First-principles data

PBEsol on HSE06 geometries run on α-Al2O3, Cu substituting for Al (Cu_{Al}), charge +1, spin 1/2, about C1 symmetry, nucleus: Al with 6 O at 1.84 to 1.96 Å, 2.81 Å from the atom with the most spin finished: ²⁷Al quadrupolar coupling constant = -1.80 MHz, net spin within the atom's Voronoi cell = -0.001 electrons
ωB97X-D3(BJ) run on bimolecular oxidative-addition reaction between RhH(CO)3(g) and H2(g) producing RhH3(CO)3(g) finished: S(TS) − ΣS(isolated starting reactants) at 298 K and 1 bar for step 1 of 2 on the singlet path = -86.6 J/(mol K), ΔZPE‡ relative to separated reactants (singlet path, step 1 of 2) = 3.6 kJ mol⁻¹
PBEsol ΔSCF on HSE06 geometries run on amorphous Al2O3 capped with amorphous ZrO2, O atom (bonded to 2 Al at 1.77 to 1.83 Å and 1 Zr at 2.15 Å; 0.1 Å into the amorphous Al2O3 from the interface) in a stack (remark: atoms' shifts narrowly missed their lab check; one small model of the interface; includes this model's interface dipole) finished: ΔE_B(O 1s) referenced to the average line position inside the a-ZrO2 layer = 0.76 eV, initial-state component of the oxygen 1s chemical shift from the mean peak position inside the amorphous ZrO2 = -0.02 eV, final-state screening component of the O 1s XPS shift from the mean line in the bulk-like region of the amorphous ZrO2 = 0.78 eV
transition-state theory on CCSD(T)//PBE0-D3(BJ) run on the gas-phase reaction WF6 + NH3 → WF5(NH2) + HF (remark: not checked against measurements; the barrier from the reactants' complex may be much higher) finished: log10(k_obs/s⁻¹) under pseudo-first-order conditions, 100 Pa co-reactant, 200 °C = -8.1, log10(k_obs/s⁻¹) under pseudo-first-order conditions, 100 Pa co-reactant, 300 °C = -6.2, log10(k_obs/s⁻¹) under pseudo-first-order conditions, 100 Pa co-reactant, 400 °C = -4.8
r2SCAN+rVV10 run on a 3-atom Co cluster on Al(111), lowest form found, unreacted with the surface (remark: this method missed its lab check; rests on an intact structure that is metastable against reacting with the surface; the reference is hcp Co, though this method puts fcc lower) finished: formation energy per atom relative to the bulk metal = 1.15 eV
transition-state theory on RPBE//r2SCAN+rVV10 run on Ru(0001) with a terrace Cl coverage of 1.0 nm⁻², etch step *RuO + *Cl → RuOCl(g) (the Ru is an adatom, and takes Cl from the terrace), 1.01 nm² supercell (remark: not checked against measurements; a higher saddle may lie on the way; the products lie above the transition state) finished: log10 of the first-order rate constant k (s⁻¹) for crossing the barrier at 25 °C = 5.9, log10 of the first-order rate constant k (s⁻¹) for crossing the barrier at 250 °C = 9.0, log10 of the first-order rate constant k (s⁻¹) for crossing the barrier at 600 °C = 10.6
PBE0-D3(BJ)//ωB97X-D3(BJ) run on reaction Cr(PF3)(g) + e⁻ → Cr(g) + PF3⁺(g) + 2e⁻ (remark: not checked against measurements) finished: 0 K thermochemical threshold energy = 11.29 eV
HSE06 ΔSCF on r2SCAN geometries run on non-crystalline In-Zn oxide of metal composition In:Zn = 1:2, O atom (neighbours Zn at 1.96 Å (which has 4 O), Zn at 2.04 Å (5 O), Zn at 2.06 Å (4 O), Zn at 2.09 Å (4 O), In at 2.63 Å (5 O); 3.93 Å from the defect) at an O vacancy holding one H (charge -1; as H on metal; the missing O was bonded to 4 In; nearest metals In at 1.9 Å, In at 2.2 Å, In at 2.3 Å, In at 2.7 Å and Zn at 2.9 Å) (remark: not checked against measurements; a learned potential made the glass; it may ionize in a larger cell; metals trap two of the electrons, and in HSE06 such forms are almost never as stable as charge +1; without the cell's charged background, about 0.2 eV higher per unit of positive charge) finished: ΔE_B(O 1s) with respect to the pristine-film O average = 0.03 eV